DFT results

Q: What does MS0 give for orthorhombic Sc₅P₄Se (Immm, #71)?
A: The N(E) within ~0.2 eV of E_F is 0.176 states/eV per atom.

Q: What does DFT (PBEsol) give for FeIr2Ga (Fm-3m) (at 6 GPa)?
A: The N(E) within ~0.2 eV of E_F is 0.724 states/eV per atom, the mean carrier speed at the Fermi energy is 2.451 10⁵ m/s, the spin polarization around the Fermi energy is -68.26 %, the polycrystalline shear modulus in the Voigt-Reuss-Hill approximation is 92.96 GPa, the polycrystalline Young's modulus (Hill) is 251.6 GPa and the elastic tensor component C11 is 352.1 GPa.